DFT-HSE06 gives Hf on Al's site next to Si on Al's site in theta-Al2O3 (space group C2/m) (charge +1, spin 1/2, on the Al site with 4 O at a mean 1.77 Å and the Al site with 6 O at a mean 1.93 Å, about Cs symmetry) (remark: this charge is never the stable one) a net spin on all the Al atoms of 0.21 electrons, a net spin on all the Hf atoms of 0.43 electrons, a net spin on all the O atoms of 0.36 electrons and a net spin on all the Si atoms of 0.00 electrons.

PBEsol ΔSCF on r2SCAN+rVV10 geometries gives a surface Al atom (bonded to 3 N, and to Cl of the adsorbate; 1.7 Å below the adsorbate-free surface's top heavy atom; one of 2 alike) beside intact adsorbed TiCl4 on AlN(0001) surface with three F atoms per four surface Al atoms (adsorbed at an areal density of 1.00/nm²) (remark: its lab check passed, but had no case like this; the slab has an unscreened polarization field; the slab's own field lowers the top's lines by roughly 0.55 eV against the substrate's; its calibration, in a metal, may not carry over; a bond of the surface opens) a core-level Al 2p3/2 binding energy (from the vacuum level of the adsorbate-free surface, calibrated to one measured line) of 80.11 eV.

DD-r2SCAN predicts that a complex of F incorporated on the O sublattice and H in an interstitial position (F_O–H_i) in ordered Hf0.5Zr0.5O2 (space group Pc, no. 7) (O site, 1 Hf + 2 Zr neighbours at a mean 2.11 Å, net moment 1 μB at charge +1 and 0 μB at charge 0, metastable form at charge +1) (remark: one charge is never the lowest (negative U)) has a transition level above valence band (+1/0) of 2.33 eV and a transition level below conduction band (+1/0) of 4.01 eV.

DFT-HSE06 predicts that H interstitial in amorphous SnO2 (averaged over samples) (remark: a learned potential made the glass; not checked against measurements; the RPA puts such levels lower in energy) has a transition level below conduction band (+1/-1, between each charge's most stable site, counting only the hydride at -1) of -1.29 eV.

transition-state theory with Eckart tunneling on PBE0-D3(BJ)//ωB97X-D3(BJ) gives the gas-phase reaction Hf(CH3)2Cp2 + Si(OH)3(Si(OH)3) → Hf(Si(OH)3)(CH3)2Cp + Si(OH)3(cyclo[CHCHCHCHCH]) (second reactant: a molecular model of an oxygen vacancy, which is an Si-Si bond; surface modeled: silica) (remark: not checked against measurements; another of the model's groups binds in the highest saddle, which may lie too low; part of the path wasn't followed, so the barrier may be higher; a far lower saddle may exist) a log10 of the rate constant in cm³ molecule⁻¹ s⁻¹ (100 °C, high-pressure limit) of -35.1, a log10 of the rate constant in cm³ molecule⁻¹ s⁻¹ (200 °C, high-pressure limit) of -31.4, a log10 of the rate constant in cm³ molecule⁻¹ s⁻¹ (300 °C, high-pressure limit) of -29.0 and a log10 of the rate constant in cm³ molecule⁻¹ s⁻¹ (400 °C, high-pressure limit) of -27.3.

DD-PBE0 on HSE06 geometries predicts that a complex of Hf incorporated on the Si sublattice and Zr incorporated on the Si sublattice (HfSi–ZrSi) in α-quartz SiO2 (space group P3221, no. 154) (charge +1, spin 1/2, about C1 symmetry, nucleus: Si with 4 O at 1.59 to 1.63 Å, 3.53 Å from the atom with the most spin) has a net spin on the atom (in its Voronoi cell) of 0.000 electrons.

DFT-r2SCAN predicts that a complex of a missing Hf atom and H in an interstitial position (v_Hf–H_i) in monoclinic HfO2 (space group P21/c, no. 14) (overall spin moment 0 μB when the defect charge is +1, 1 μB when it is 0, metastable arrangement when it is 0) (remark: the carrier changes its orbital on the way; one vibration describes it poorly; the host also self-traps holes; such barriers missed their lab check, and real ones can be far lower) has a classical capture barrier from the configuration-coordinate curves (hole capture at charge 0) of 0.19 eV.

r2SCAN+rVV10 gives the ligand transfer F* + B(CH3)3 → CH3* + BF(CH3)2, which hands CH3 to a top In atom (originally bonded to 6 F) on InF3 (01-12) (simulation cell with a 1.17 nm² cross-section parallel to the surface) a Bader charge of the reacting F atom at the transition state of -0.83 e, a Bader charge of the reacting B atom at the transition state of 2.07 e and a Bader charge of the reacting C atom at the transition state of -0.59 e.

HSE06-D3(BJ)//r2SCAN+rVV10 with a ωB97M-V cluster correction predicts that the etch step H(g) → H (on the site's neighbour Ge), with the surface's Ge-Ge parted (the first reaction of H• near the Ge-Ge back bond of (*Ge)(*Si)(*SiF)GeF) on Si0.5Ge0.5(100)-(2×1), with one F on each dimer atom (near the site: one Ge that starts bonded to Si at 2.37, Ge at 2.43, Ge at 2.45 and Ge at 2.45 Å, 1.22 nm² cell) (remark: not checked against measurements; one random arrangement of the alloy) has a reaction energy (from the separated reactants to the product) of -1.05 eV.

ωB97M-V//r2SCAN+rVV10 predicts that the reaction CH3* + H* → CH4(g) (recombinative desorption) at two bonded surface atoms (Ga-CH3 and As-H) on otherwise bare GaAs (110) face strained −3.0% parallel to the surface (cell cross-section 1.27 nm² parallel to the surface) (remark: r2SCAN+rVV10 missed its lab check on barriers; a higher saddle may lie on the way) has an activation barrier of 1.75 eV and a reverse barrier (from the adsorbed products) of 2.13 eV.

r2SCAN on HSE06 geometries predicts that a complex of Li incorporated on the Ga sublattice and N incorporated on the O sublattice (LiGa–NO) in monoclinic Ga2O3 (charge 0, spin 1/2, on the O site with 3 Ga at a mean 1.91 Å and the Ga site with 6 O at a mean 2.00 Å, about C1 symmetry, nucleus: Ga with 3 O at 1.80 to 1.85 Å and 1 N at 1.94 Å, 1.94 Å from the atom with the most spin) has a quadrupole coupling eQVzz/h of ⁶⁹Ga of -22.2 MHz and a net spin on the atom (in its Voronoi cell) of -0.002 electrons.

DFT-r2SCAN predicts that an O atom (bonded to 1 Ga and 2 Zn; 3.46 Å from the defect) at an O vacancy (charge 0; the missing O was bonded to 4 Zn; nearest metals Zn at 1.5 Å, Zn at 1.6 Å, Zn at 1.9 Å, Zn at 2.2 Å and Zn at 3.1 Å) in amorphous Ga-Zn oxide (Ga:Zn = 1:2) (remark: not checked against measurements; a learned potential made the glass; with the core hole its sign may differ) has an initial-state O 1s binding-energy shift (relative to its element's mean in the defect-free film) of 0.35 eV and an initial-state O 1s binding-energy shift (relative to the same atom without the defect) of 0.14 eV.

ωB97M-V//r2SCAN+rVV10 predicts that the reaction O-H* + O-GaEt2* → (O)2GaEt* + C2H6 (later ligand exchange; following O-H* + GaEt3 → O-GaEt2* + C2H6; the grafted Ga is bonded to two O of the surface) on a-InGaZnO4 surface, OH coverage 6.9 nm⁻² (cell cross-section 1.16 nm² parallel to the surface) (remark: not checked against measurements; one patch of a glass that a learned potential made) has a reaction energy (to the separated products) of 0.15 eV and a reaction energy (to the adsorbed products, before desorption) of 0.94 eV.

TASK on r2SCAN geometries gives Ge:Mg (Fd-3m, [Mg] = 6.8×10²⁰ cm⁻³, 1.56% of Ge sites) (neutral dopants arranged periodically, fixed undoped r2SCAN cell, without spin-orbit interaction, Ec evaluated at L) (remark: not checked against measurements) a shift on doping of the lowest level into which the conduction band edge splits of 0.053 eV, a spectral weight of the lowest level into which the conduction band edge splits of 72 %, a shift on doping of the second-lowest level into which the conduction band edge splits of 0.360 eV and a spectral weight of the second-lowest level into which the conduction band edge splits of 12 %.

optB88-vdW//rev-vdW-DF2 gives F* on Si-terminated TaSi2(10-12) pre-covered with 15.7 Si nm⁻² (1.53 nm² of surface per periodic cell) (remark: the same calculation in rev-vdW-DF2 missed its lab check on clean surfaces; the layer has a lower arrangement that the search missed; the layer is metastable) an adsorption energy (negative if bound) of -5.50 eV.

ωB97M-V/SMD//B3LYP-D4 gives the second transition state in the aqueous cleavage of the B-N bond of B(NH2)2-NHB(NH2)2 (a cluster model of boron nitride) by OH⁻ (3 further explicit waters, etchant at 1 mol/L, associative path; at this point: H transfer) a B-N Wiberg bond order (bond to the leaving group) of 0.68, an intrinsic atomic orbital charge on the central B of 0.76 e and an intrinsic atomic orbital charge on the leaving N of -0.80 e.